Simulation summary

At the scalar-relativistic LDA level, a neutral B atom interacting with a neutral F atom in vacuum (lowest-energy spin-unrestricted solution found) (remark: unlike r2SCAN's) shows a net number of unpaired electrons at 0.25 Å of 0.00.

According to PBEsol, hexagonal Y5Ge3 [#193] (r2SCAN lattice parameters and atomic positions) has a ballistic conductance per unit area across the (0001) plane of 0.203 ×10¹⁵ S/m², a ballistic conductance per unit area across the (10-10) plane of 0.158 ×10¹⁵ S/m², a ballistic conductance per unit area across the (11-20) plane of 0.157 ×10¹⁵ S/m² and a ballistic conductance per unit area across the (10-11) plane of 0.194 ×10¹⁵ S/m².

At the RPBE-D3//r2SCAN+rVV10 level, N2O adsorbed on Si(100)-(2×1), with one F on each dimer atom (coverage 0.85 per nm², intact) (remark: not checked against measurements; at best metastable, as a reacted form is lower in r2SCAN+rVV10) shows an adsorption energy, defined as E(adsorbate/surface) − E(surface) − E(free adsorbate) of -0.23 eV.

According to r2SCAN+rVV10, one Xe atom in OSG (SiCOH) with a Si-CH2-Si to Si-O-Si ratio of 1:3 (Si32C16O48H32 cell) (static geometry at the minimum-energy site of one simulation cell, centre 2.97 Å from the closest atom of the guest-free glass, closest contact Xe···H = 3.07 Å) (remark: the glass is a bond-switching model) has a QTAIM charge of Xe of 0.02 e, a largest shift in position of a host atom of 0.15 angstrom and a distortion energy of the glass matrix of 0.01 eV.

At the r2SCAN+rVV10 level, the reaction ZnI* + F* + HI(g) → ZnI2* + HF(g) at a top Zn atom (originally bonded to 5 F) on ZnF2(110) (1.65 nm² cell) (remark: not checked against measurements; a state may be metastable) shows a ligand-uptake reaction energy of -0.19 eV.

At the r2SCAN level, an interstitial O2 molecule in 4:1:1 amorphous In-Ga-Zn oxide (ratio In:Ga:Zn) (site bordering a void, geometry at charge 0: spin-triplet O2, both O atoms without metal bonds) (remark: a learned potential made the glass; not checked against measurements, and a related check on crystals missed; one site in one model) shows a (2-/0) transition level below the conduction band of 0.52 eV, a (-/0) acceptor level below the conduction band of 0.44 eV and a (2-/-) double acceptor level below the conduction band of 0.61 eV.

According to r2SCAN, an O atom (bonded to 1 In, 2 Ga and 1 Zn; 3.15 Å from the defect) at an O vacancy (charge 0; the missing O was bonded to 2 In and 1 Ga; nearest metals In at 1.7 Å, In at 2.3 Å, Ga at 2.4 Å, Ga at 3.1 Å and Zn at 3.5 Å) in amorphous In-Ga-Zn oxide (In:Ga:Zn = 3:1:2) (remark: such values missed their lab check; a learned potential made the glass; it may ionize in a larger cell) has a ¹⁷O quadrupole coupling C_Q (eQV_zz/h) of -2.50 MHz and an asymmetry parameter of the nuclear quadrupole interaction of 0.58.

According to r2SCAN ΔSCF on r2SCAN+rVV10 geometries, a surface O atom (bonded to Si, and to Si of the adsorbate; 0.4 Å below the adsorbate-free surface's top heavy atom) beside the adsorbed product of the step O-H* + SiMe3(NC4H8) → O-SiMe2(NC4H8)* + CH4 on amorphous SiO2 with 4.1 OH per nm² (coverage 0.69 per nm²) (remark: its lab check passed, but had no case like this; one small patch, and a learned potential made the glass; the surface is metastable, as it has a lower form; the product may have lower forms) has a BE(O 1s) relative to E_vac of the surface prior to adsorption (single-line experimental calibration) of 537.82 eV, an O 1s core-level shift with respect to the substrate line of -0.39 eV, an initial-state term of ΔE_B(O 1s) relative to the substrate line of -0.36 eV and an O 1s final-state shift vs. the substrate line of -0.03 eV.

According to ωB97X-D3(BJ), the reactant complex of the gas-phase reaction Si(CH3)2(N(CH3)2)2 + cyclo[OSiH2OSiH2OSiH2] → Si(CH3)2(N(CH3)2)(OSiH2OSiH2OSiH2N(CH3)2) (singlet; second reactant: a molecular model of a siloxane ring of three Si; surface modeled: silica) has a ΔS(298 K, 1 bar) relative to separated reactants of -202.7 J/(mol K) and a sum of Hirshfeld charges on the atoms of the first reactant of 0.24 e.

At the HSE06 ΔSCF on r2SCAN+rVV10 geometries level, a Hf atom (in C13H17HfO; bonded to O and 10 C, and to N of the surface) of the adsorbed product of the step N-H* + Hf(MeCp)2Me(OMe) → N-Hf(MeCp)2(OMe)* + CH4 on (0001) surface of β-Si3N4 with NH2 and NH coverages of 6.0 and 6.0 nm⁻² (θ = 0.67 nm⁻²) (remark: not checked against measurements; the product may have lower forms; less sure for a transition metal in a compound) shows a core-level Hf 4f7/2 binding-energy shift (relative to Hf bonded to O and 11 C in gaseous Hf(MeCp)2Me(OMe)) of -0.52 eV.

At the RPBE//rev-vdW-DF2 level, the step in which adsorbed CH3N(CH)CH3 and adsorbed O react to give adsorbed CH3N(C)CH3 and adsorbed OH on Ru(0001) shows a transition-state energy relative to the separately adsorbed reactants of 1.22 eV.

At the RPBE on rescaled r2SCAN geometries level, an unsupported (110) film with a thickness of 0.63 nm, made of cubic RhAl (rhodium aluminide) [#221] (3-atomic-layer slab, ordered F adsorption on the top side at a coverage of 8 × 10¹⁴ atoms/cm², conduction along [1-10] at 300 K) (remark: not checked against measurements) shows a Sharvin conductance per width G_Sh/W at a Fermi-level offset of -0.2 eV of 3.40 G₀/nm, a Sharvin conductance per width G_Sh/W at a Fermi-level offset of -0.1 eV of 2.97 G₀/nm, a Sharvin conductance per width G_Sh/W at a Fermi-level offset of +0.1 eV of 2.98 G₀/nm and a Sharvin conductance per width G_Sh/W at a Fermi-level offset of +0.2 eV of 2.81 G₀/nm.

At the r2SCAN+rVV10//rev-vdW-DF2 level, the PO(a) → O(a) + P(a) dissociation step on the Ir(111) facet (remark: the same calculation in rev-vdW-DF2 missed its lab check) shows a transition-state energy relative to the adsorbed reactant of 1.64 eV.

According to LAK on r2SCAN+rVV10 geometries, Re-doped 2H-MoSe2 (P63/mmc) with 3.12% of Mo sites substituted (5.0×10²⁰ cm⁻³) (bulk layered material, ordered neutral dopants, lattice constants fixed at pristine r2SCAN+rVV10 values, SOC neglected) (remark: the same calculation in HSE06 missed its lab check; the sampled k-points may miss some valleys) has an optical effective mass for the same electron doping modelled by a uniform neutralising background instead of dopants of 0.667 m0 and an unscreened free-carrier plasma energy of the undoped crystal with as many electrons and a uniform neutralising background of 1.02 eV.

At the RPBE//rev-vdW-DF2 level, splitting of chemisorbed SiCl3F into adsorbed SiCl2F and a chlorine adatom on Si-terminated Mo3Si(110) (remark: not checked against measurements) shows a reaction energy relative to isolated adsorbed species, without coadsorbate interactions of -0.73 eV.

At the HSE06 on r2SCAN geometries level, the intrinsic-type stacking fault on the (111) plane of cubic ZnSe (zinc monoselenide) [#216] (short supercell) (remark: the same calculation in r2SCAN missed its lab check on alloys) shows a planar fault energy of 13.1 mJ/m².